Computed values

With HSE, we obtain for oxygen interstitial defect in a-In-Ga-O, In/Ga = 1/2 (site hosting a peroxo group at defect charge 0, one O having Ga neighbors at 1.97 and 1.99 Å, its partner Ga at 2.13 Å and In at 2.23 Å) (remark: a learned potential made the glass; not checked against measurements, and a related check on crystals missed; one site in one model) a charge-state transition level (0/2−) referenced to the VBM of 1.96 eV.
Calculations on the reaction [C2H5O]* + HfCl4 → Cl* + [C2H5O]HfCl3 at a full inhibitor layer of ethanol (bound by EtOH → C2H5O* + ½ H2; 5.7 per nm²) on clean Ru(0001) (surface cell area 1.57 nm², p = 10 Pa) with transition-state theory on r²SCAN+rVV10 (remark: not checked against measurements; a lower path may exist; from a constrained structure, not a true saddle; the top may be a constrained point on the way into the layer; with estimated vibrations) yield a log10(ν / s⁻¹) of the reaction out of the adsorbed state at 250 °C of 12.1 and a log k (base 10, k in s⁻¹) for the surface reaction from the adsorbed state at 250 °C of 11.1.
With B3LYP-D4/C-PCM, we obtain for the third transition state in the aqueous cleavage of the Si-O bond of Si(OSiH3)(OH)2-OSiH3 (a cluster model of SiO2) by HF2⁻ with NH4⁺ (3 further explicit waters, etchant at 1 mol/L, its parts already together, associative path; at this point: Si-O breaks) a Si–O distance to the leaving group of 2.255 angstrom and an abs(ν_imag) of 127 cm^-1.
Calculations on a single layer of SnS-type SnSe (biaxial strain of -4%, optimized from a polar starting geometry) with r²SCAN (remark: not checked against measurements) yield a lattice period along the armchair axis of 4.424 angstrom, a zigzag lattice constant of 3.992 angstrom, a thickness t between the top and bottom planes of atoms of 3.12 angstrom, an armchair component of the polar cation displacement of 0.323 angstrom, a 2D in-plane polarization Pin of 307 pC/m and a mean effective charge of a metal cation over its polar off-centre shift of 5.2 e.
Calculations on a W interstitial in tetragonal hafnium orthosilicate (HfSiO4) [I41/amd, #141] (under the most favourable growth conditions for the dopant, Δμ_W = 0 eV relative to the elemental phase) with r²SCAN with HSE06 band edges (remark: a lower state may be missing; not checked against measurements) yield a charge-state +2 formation energy (EF at the VB maximum) of 0.20 eV, a charge-state +1 formation energy (EF at the VB maximum) of 4.50 eV, a charge-state 0 formation energy (EF at the VB maximum) of 9.63 eV, a charge-state -1 formation energy (EF at the VB maximum) of 14.88 eV, a charge-state -2 formation energy (EF at the VB maximum) of 20.32 eV and a charge-state -3 formation energy (EF at the VB maximum) of 26.58 eV.
Calculations on the rutile phase of TiO2 (pseudomorphic (101) film on WO2, P1 symmetry, referred to the ideal rutile axes) with DFT-LDA (remark: the same calculation in PBEsol on the r2SCAN+rVV10 structure missed its lab check) yield an ion-clamped dielectric constant in the a direction of 6.20, an electronic dielectric constant ε∞ along b of 6.51 and an optical permittivity ε∞ along c of 8.40.
With RPBE ΔSCF on r²SCAN+rVV10 geometries, we obtain for a C atom (bonded to H, 2 C and Co; one of 5 alike) of intact adsorbed CoCp(CO)2 on clean C54 TiSi2(001) surface (adsorbate coverage of 0.64 per nm²) (remark: not checked against measurements; the thin slab distorts; the surface is metastable, as it has a lower form; at best metastable, as a reacted form is lower; a bond of the surface opens) a core-level C 1s binding-energy shift (relative to C bonded to H, 2 C and Co in gaseous CoCp(CO)2, after adding the adsorbate-free surface's work function) of -2.40 eV.
With LAK on r²SCAN geometries, we obtain for an In atom (neighbours O at 2.08, 2.12, 2.22, 2.27 and 2.32 Å; nearest metal In at 2.83 Å; 1.8 Å from the defect) with the most spin in its sphere at an O vacancy (charge +1; the missing O was bonded to 3 In; nearest metals In at 1.8 Å, In at 2.3 Å, In at 2.7 Å, In at 3.8 Å and In at 3.9 Å) in amorphous In-Ga-Zn-O (In:Ga:Zn = 4:1:1) (remark: a learned potential made the glass; it may ionize in a larger cell; this form is never the stable one in HSE06) a s-projected atomic spin population (PAW sphere) of 0.057 electrons, a p-orbital spin population in the atom's PAW sphere of 0.044 electrons and a d contribution to the atomic spin moment inside the PAW sphere of 0.004 electrons.